Calculated properties

crystal	space group	case	theory	remark	result	expt.
CsH2N	-	(110)-cut slab, about 10 Å thick (on the ordered crystal's own axes), with Li for the outermost H	optB88-vdW	-	IP 1.06 eV	-
Pt2SSe3	Cm	-	r2SCAN+D3(BJ)	-	DOS within ~0.4 eV of EF 0.150 states/eV per atom	-
Nb2W2S3Se5	Pm	neutral selenium-site vacancy (site 3 of 5), 24-atom cell, from the pure elements	MS-PBEl	doubtful: it includes the strain energy of another functional's geometry	defect formation enthalpy ΔHf 2.94 eV	-
Sr2NiCuSb2	P-6m2	-	DFT (PBEsol)	doubtful	DOS within ~0.4 eV of EF 0.445 states/eV per atom	-
CaFeCoC2	I-4m2	calcium-site zirconium, 1 in 5	r2SCAN+SOC	-	substitution energy 0.75 eV	-
MgGeP2	P-4m2	phosphorus-site selenium, 1 in 16	HSE06 hybrid DFT	-	calculated maximum gap around the Fermi energy 0.561 eV; calculated E_gap (HOMO-LUMO) 0.000 eV	undoped MgGeP2 (sphalerite, F-43m): band gap = 2.0 eV
Fe6Cr2MoMn3	Immm	-	PET-OMat-S (machine-learned potential)	-	ΔHf 0.09 eV/atom	-
Zn5SSe2Te2	I-4m2	Al substituting for Zn (next to 4 Te), 1 in 15	HSE06 hybrid DFT	-	calculated maximum gap around the Fermi energy 2.061 eV; calculated E_gap (HOMO-LUMO) 0.000 eV	-
fergusonite LuNbO4	C2/c	Pt substituting for Lu, 1 in 4	r2SCAN+rVV10	-	total magnetization of the cell 1 Bohr magnetons; largest single-site spin moment (m_max) 0.554 Bohr magnetons	-
BaSrCoWO6	F-43m	neutral W vacancy, 40-atom cell, from the pure elements	N12	not the ground state; doubtful: it includes the strain energy of another functional's geometry	defect formation enthalpy ΔHf 7.97 eV	-
Ac2O3	P-3m1	neutral oxygen-site vacancy (4-fold site), 30-atom cell, Ac-rich	MACE-MPA-0+D3(BJ) (machine-learned potential)	-	defect formation enthalpy ΔHf 0.57 eV	-
Rb2MnF5	P4/mmm	manganese-site lead, 1 in 4	BEEF-vdW	-	total magnetization of the cell 3 Bohr magnetons; largest single-site spin moment (m_max) 3.607 Bohr magnetons	-
In4Ga2As3Sb3	P3m1	neutral antimony-site vacancy (site 2 of 3), 36-atom cell	HSE06 hybrid DFT	doubtful: the moment doesn't fit the electron count, so bands are partly filled on this k-mesh	calculated E_gap (HOMO-LUMO) 0.000 eV; total magnetization of the cell 2.5 Bohr magnetons; largest single-site spin moment (m_max) 0.154 Bohr magnetons	-
rutile-type RuO2	-	oxygen-site silicon, 1 in 16	optB88-vdW	-	DOS within ~0.4 eV of EF 0.688 states/eV per atom	-
Sn3GeSi2N8	R3m	neutral Si-on-N antisite (next to 1 Ge), 28-atom cell	PBEsol+D3(BJ)	doubtful	total magnetization of the cell 0.241 Bohr magnetons; largest single-site spin moment (m_max) 0.067 Bohr magnetons	-
AlBN2	Imm2	boron-site zinc (site 1 of 3), 25% Zn	revTPSS	-	calculated E_gap (HOMO-LUMO) 0.000 eV	-
Pd8InAl2	P-1	neutral Al vacancy, 33-atom cell	HISS	-	DOS within ~0.4 eV of EF 0.257 states/eV per atom	-
Cu2CdGeSeS3	Cm	-	DFT (PBEsol)	doubtful: the gap is so narrow that the bands may be inverted	electron effective mass m* 0.05 mₑ	-
LaPtAu3	Imm2	-	r2SCAN meta-GGA	-	bulk modulus K 116 GPa	-
SrCo4Ge6	I-42m	(001) surface, 12.8 Å film	r2SCAN meta-GGA	-	DOS within ~0.2 eV of EF 0.512 states/eV per atom	-
CoAsO4	Imma	-	WC	-	calculated maximum gap around the Fermi energy 1.171 eV; calculated E_gap (HOMO-LUMO) 1.171 eV	-
TmAuSn	F-43m	-	DFT (PBEsol)	-	DOS within ~0.4 eV of EF 2.614 states/eV per atom; spin polarization around the Fermi energy -81.50 %; largest single-site spin moment (m_max) 1.443 Bohr magnetons	-
BaSr5N3H3	P31m	-	HSE06 hybrid DFT	-	arithmetic mean of the Voigt and Reuss shear moduli 21.69 GPa; Young's modulus (Voigt–Reuss–Hill average) 54.85 GPa; ΔE_mix vs. P-3m1 Ba2NH and P-3m1 Sr2NH 3.049 meV/atom; Poisson's ratio (Hill) 0.265; vL (polycrystal) 3.991 km s⁻¹; polycrystalline shear wave velocity 2.259 km s⁻¹	-
PtSeTe	C2/m	neutral Te-on-Se antisite (site 2 of 2), 36-atom cell, from the pure elements	HSE06+D3(BJ)	doubtful: it includes the strain energy of another functional's geometry	defect formation enthalpy ΔHf -0.20 eV	-